Computed values

rock-salt CaSe (Fm-3m), (110) surface, 6.2 Å film; PET-MAD-S 1.6 (machine-learned potential); surface energy 0.97 J m⁻²
CoAl$_{3}$ intermetallic (Pm-3m), (111) surface plane, 13.0-Å-thick slab; GGA-PBEsol; surface energy 0.96 J m⁻²